Computed values

rhombohedral Cl2 F12 K1 Rb1 (space group R-3, #148); mBEEF (remark: doubtful: it includes the strain energy of another functional's geometry); formation energy referenced to the R-3 phases of KClF6 and RbClF6 1.062 meV/atom